Calculated properties

Calculations on MoPdSi2 [P21] with DFT-PBEsol yield an average nearest-neighbor distance at the 13-coordinate Mo site of 2.758 Å.